First-principles data

Calculations on Ba3La4Se9 (R3) with SevenNet-l3i5 (machine-learned potential) yield a formation energy of -2.00 eV per atom. Calculations on Bi3SbSi2Zn2 (C2) with SevenNet-l3i5 (machine-learned potential) yield a formation energy of 0.18 eV per atom. With SevenNet-l3i5 (machine-learned potential), we obtain for Co2Ge2Pb (P-3m1) a formation energy of 0.12 eV per atom. With HSE06, we obtain for C3GeNbW (P3m1) a formation energy of 0.45 eV per atom. With PET-OMat-S (machine-learned potential), we obtain for HfTiMoCu (P4mm) a formation energy of -0.13 eV per atom. Calculations on Fe2RhTa (I4/mmm) with r2SCAN yield a formation energy of -0.16 eV per atom. With r2SCAN, we obtain for CdZr2 (I4/mmm) a formation energy of -0.14 eV per atom. Calculations on Pb2CdS3 (Cmcm) with PET-MAD-S 1.6 (machine-learned potential) yield a formation energy of -0.70 eV per atom.